crystal & symmetry & case & method & result \\
\hline
Mn$_3$CrTa$_2$ & R$\bar{3}$m & - & SevenNet-l3i5 (machine-learned potential) & elastic stiffness coefficient c$_{44}$ 52.25 GPa; Poisson's ratio ν$_H$ in the Hill approximation 0.376 \\
NbK$_3$O$_2$Se$_2$ & Fmm2 & - & hybrid DFT (HSE06) & compression modulus 15 GPa \\
Hg$_2$CdSeTe$_2$(100) surface & Cmc2$_1$ & 6.7 Å slab & DFT-LDA & E$_{vac}$ − E$_{VBM}$ 5.68 eV \\
SiGe & Cm & (010) surface, 3.9 Å film, hydrogen-capped & MACE-MPA-0 (machine-learned potential) & surface energy referenced to the bulk and molecular H$_2$ 0.125 J/m^2 \\